Simulation summary

Calculations on LaAgAs in P6₃/mmc with DFT-r2SCAN yield a site moments (La) of 0.12 μB.